According to r2SCAN+rVV10, Co2AlPb2 (space group P-3m1) has a density of states within about 0.2 eV of the Fermi level of 0.869 states/eV per atom.
At the PBEsol level, RuWO5 (space group Amm2) shows a density of states within about 0.2 eV of the Fermi level of 0.245 states/eV per atom.
According to vdW-DF, LaNiCoSn2 (space group P4/nmm) has a density of states within about 0.2 eV of the Fermi level of 0.721 states/eV per atom, a spin polarisation near the Fermi level of 4.93 % and a largest spin moment on one atom of 0.686 μB.
According to PBEsol, NaCdSi (space group P4/nmm) (on the lattice of NaAlSi) has a density of states within about 0.2 eV of the Fermi level of 0.298 states/eV per atom.
At the LDA level, Ti2WRu3Si3 (space group Amm2) shows a density of states within about 0.2 eV of the Fermi level of 0.705 states/eV per atom.
According to GFN1-xTB (tight binding), Zr3S3Se2Te (space group P3m1) has a density of states within about 0.2 eV of the Fermi level of 0.544 states/eV per atom.
At the PBEsol level, AuVS2 (space group R-3m) (at 15 GPa) shows a density of states within about 0.2 eV of the Fermi level of 0.358 states/eV per atom and a mean Fermi velocity of 4.120 10⁵ m/s.
At the vdW-DF3-opt2 level, scandium disilicide (space group Cmcm) shows a density of states within about 0.2 eV of the Fermi level of 0.389 states/eV per atom.
At the r2SCAN level, BaAg2Pd (space group Cmcm) (-1.6% biaxial strain in the (100) plane) shows a density of states within about 0.2 eV of the Fermi level of 0.359 states/eV per atom, an energy relative to the unstrained cell of 2.445 meV/atom and a mean in-plane stress, positive in tension of -0.817 GPa.
At the SCAN level, Ti2Ni (space group I4/mcm) shows a density of states within about 0.2 eV of the Fermi level of 1.416 states/eV per atom.
According to PBEsol, HfAu5Zn4 (space group P4/mmm) (-2% biaxial strain in the (001) plane) has a density of states within about 0.2 eV of the Fermi level of 0.371 states/eV per atom and a mean in-plane stress, positive in tension of -1.971 GPa.
According to optB88-vdW, HfNbVTe6 (space group P3m1) has a density of states within about 0.2 eV of the Fermi level of 0.657 states/eV per atom, a spin polarisation near the Fermi level of 35.44 % and a largest spin moment on one atom of 1.589 μB.